formula & space group & case & method & remark & result \\
\hline
AlInP$_2$ & P$\bar{4}$m2, No. 115 & Zr-for-In substitution (ZrIn) & r²SCAN with HSE06 band edges + a polaron self-interaction correction & such peaks were too low in GaN; this method missed its lab check on levels & emission peak energy for radiative hole capture in charge state 0 1.28 eV \\
4H-SiC & P63mc & Hg on Si's site, 4H polytype, charge 0, spin 1, on the hexagonal site of Si, about Cs symmetry & PBEsol on HSE06 geometries & - & spin population summed over all C atoms 1.62 electrons; spin population summed over all Hg atoms 0.20 electrons; spin population summed over all Si atoms 0.17 electrons \\
gas-phase insertion pathway from CoCl$_2$ + SiF$_2$ to Co(SiClF$_2$)Cl & - & - & CCSD(T)//ωB97X-D3(BJ) & the same calculation in ωB97M-V missed its lab check on activation energies; its basis overbinds saddles with such heavy atoms, so the barrier is probably too low & H(TS) − H(separated reactants) at 298 K, quartet path, step 2 of 2 -78.9 kJ/mol \\
hydroxylated hexagonal La2O3(0001), with 10.0 OH per nm² & - & C atom (in C5H7O2; bonded to 3 H and C; one of 2 alike) of reacted acetylacetone (enol) (split into C5H7O2 (on La) and H (on O)), coverage 0.83 per nm² & r²SCAN ΔSCF on r²SCAN+rVV10 geometries & not checked against measurements; one of several forms of this termination; the surface is metastable, as it has a lower form; other products may be lower; a little less sure, as it converged slowly & ΔBE(C 1s) relative to the C bonded to 3 H and C in gaseous acacH, average of 2 such atoms -1.90 eV; final-state (screening) part of the C 1s shift (relative to C bonded to 3 H and C in gaseous Hacac, a mean over 2 such atoms) -1.18 eV \\
Si(100)-(2×1), with one H on each dimer atom & - & band of the symmetric Si-Cl stretch of Cl bonded to Si (mixed with the Si-Si stretch of Si bonded to three Cl and Si; motion of the slab's own bonds; one mode per cell) at the reacting site after the step Si-H* + SiCl4 → Si-SiCl3* + HCl, 1.2 nm² cell & DFT-PBEsol & not checked against measurements; the product may have lower forms; less sure, as it couples to atoms that were held & IR intensity per cell from the dynamic dipole normal to the surface 7.5 km/mol \\
diamond-cubic Ge & Fd$\bar{3}$m, No. 227 & S–Bi complex (SGe–BiGe), at the measured lattice, charge +1, atom: Ge with 1 S at 2.40 Å and 3 Ge at 2.44 to 2.47 Å, 2.4 Å from the defect & PBEsol ΔSCF on r²SCAN geometries & such values missed their lab check; one k-point can split like atoms by about 0.3 eV; less sure, as charge may have moved towards the hole & Ge 2p binding energy shift with respect to the pristine bulk 0.58 eV \\
ZrHfO$_4$ & Pc, No. 7 & Si–Ga complex (SiHf–GaHf), polar orthorhombic phase, Hf and Zr in alternate (001) planes, charge 0, spin 1/2, about C1 symmetry, nucleus: O with 1 Ga at 1.89 Å, 1 Zr at 2.15 Å and 1 Hf at 2.22 Å, 2.99 Å from the atom with the most spin & hybrid DFT (HSE06) & a lower, rearranged state exists & p-projected spin magnetization within the atom's PAW sphere 0.014 electrons \\
zinc-blende GaP & F$\bar{4}$3m, No. 216 & vacancy–S complex (VGa–SP), charge -1, spin 1/2, about Cs symmetry, nucleus: Ga with 4 P at 2.33 to 2.38 Å, 2.33 Å from the atom with the most spin, mean of 2 alike & DD-PBE0 on HSE06 geometries & - & atomic spin population (Voronoi partitioning) 0.007 electrons \\
gaseous Hf(MeCp)2 & - & name: bis(methylcyclopentadienyl)hafnium & G0W0@ωB97X-D3(BJ)//ωB97X-D3(BJ) & not checked against measurements; a ground state's spin is unsure & IE of occupied level 13, numbered from the top with degenerate levels merged 14.5 eV; IE of occupied level 14, numbered from the top with degenerate levels merged 14.5 eV; IE of occupied level 15, numbered from the top with degenerate levels merged 16.6 eV; IE of occupied level 16, numbered from the top with degenerate levels merged 17.5 eV; IE of occupied level 17, numbered from the top with degenerate levels merged 17.9 eV; IE of occupied level 18, numbered from the top with degenerate levels merged 21.2 eV \\
bare Ir(111) & - & Al atom (in C2H6Al; bonded to 2 C, and to 3 Ir of the surface) of the adsorbed product of the step AlHMe2 → AlMe2* + H*, coverage 0.98 per nm² & r²SCAN on r²SCAN+rVV10 geometries & the product may have lower forms & ground-state Bader charge of Al 2.15 e; atoms-in-molecules (AIM) charge on Al with the core vacancy present and its charge counted 1.53 e; increase in the adsorbate's Bader electron population with the core hole (an overestimate of the charge transfer) 1.41 \\
amorphous In-Ga oxide (In:Ga = 3:1) & - & In atom (bonded to 6 O at 2.06 to 2.36 Å), defect-free, quenched sample 8 & HSE06 on r²SCAN geometries & such values missed their lab check, which had only other elements; a learned potential made the glass & ¹¹⁵In quadrupole coupling C_Q (eQV_zz/h) -217 MHz \\
In-Ga-O in the amorphous phase (In:Ga at. ratio 1:5) & - & O atom (neighbours Ga at 1.83 Å (which has 4 O), Ga at 1.88 Å (4 O), Ga at 1.92 Å (4 O); 2.42 Å from the defect) at an O vacancy (charge +2; the missing O was bonded to 3 Ga; nearest metals Ga at 2.2 Å, Ga at 2.6 Å, Ga at 2.9 Å, Ga at 3.1 Å and Ga at 3.1 Å) & HSE06 ΔSCF on r²SCAN geometries & not checked against measurements; a learned potential made the glass; without the cell's charged background, about 0.2 eV higher per unit of positive charge & oxygen 1s core-level binding energy minus its mean value in the film without defects 1.36 eV \\
hydroxylated monoclinic ZrO$_2$(001) with 7.5 bridging OH per nm² & - & recoil ejection of H from the surface, T = 0 K, cell area A = 1.07 nm², outward recoil ⊥ surface, outermost H bound to 1 surface O & HSE06 on r²SCAN geometries & not checked against measurements & energy cost of removing a neutral hydrogen atom with all atomic positions fixed 5.18 eV \\
TiC & Fm$\bar{3}$m, No. 225 & Na diffusing by the vacancy mechanism, substituting for Ti, as a complex with a vacant Ti site & optB86b-vdW on r²SCAN geometries & not checked against measurements; a lower path may be missing; activation energies built on it missed their lab check & barrier to long-range 3D migration 4.71 eV; peak energy of the highest impurity–vacancy exchange step, measured from the most strongly bound impurity–vacancy pair 4.71 eV \\
clean Co(0001) surface & - & C atom (bonded to O and Ru, and to 2 Co of the surface) of intact adsorbed tricarbonyl(1,3-cyclohexadiene)ruthenium, surface concentration Γ = 1.19 nm⁻² & RPBE ΔSCF on r²SCAN+rVV10 geometries & not checked against measurements & core-level C 1s binding-energy shift (relative to C bonded to O and Ru in gaseous Ru(chd)(CO)3, after adding the adsorbate-free surface's work function) -2.55 eV \\
amorphous Ga-Zn oxide (Ga:Zn = 5:1) & - & Ga atom (bonded to 4 O at 1.82 to 1.90 Å), defect-free, quenched sample 8 & HSE06 on r²SCAN geometries & such values missed their lab check; a learned potential made the glass & ⁷¹Ga QCC (C_Q) 9.1 MHz \\